DFT results

YNi4Sn (Cmmm) by MACE-MPA-0 (machine-learned potential) → energy of formation -0.38 eV per atom
ordered In0.75Ga0.25Te (Cmcm) by optB86b-vdW (remark: doubtful: it includes the strain energy of another functional's geometry) → energy of formation -0.27 eV per atom
ordered Zn2PbSe2Te0.5S0.5 (Cm) by GGA-PBEsol → energy of formation -0.47 eV per atom
Nb4ZnC2P (P-6m2) by GGA-PBEsol → energy of formation -0.67 eV per atom
LiTaRuPb (F-43m) by rMS-RPBEl → energy of formation -0.05 eV per atom
FeNiSi8 (Cmmm) by r²SCAN → energy of formation -0.05 eV per atom
KNaHOCl (Pm) by r²SCAN → energy of formation -1.72 eV per atom
Li3NbS3Te (R3m) by LAK (remark: doubtful: it includes the strain energy of another functional's geometry) → energy of formation -1.23 eV per atom
CrCu3 (Pm-3m) by rVV10 (remark: not the ground state) → energy of formation 0.27 eV per atom
hexagonal La2O3 (P-3m1) by DFT-LDA → energy of formation -3.72 eV per atom [experimental value: formation enthalpy = -1794 kJ/mol (A-type)]
LaLiO2 (P63/mmc) by r²SCAN → energy of formation -2.93 eV per atom
ordered In0.8Al0.2As0.8Sb0.2 (R3m) by N12 → energy of formation -0.14 eV per atom